Simulation summary

When Y4Pt4O13 (Imm2) is calculated with DFT (r2SCAN), the electronic part of the relative permittivity at the r²SCAN level is 9.88.
When rock-salt SrTe (Fm-3m) is calculated with DFT (r2SCAN), the electronic part of the relative permittivity at the r²SCAN level is 5.32.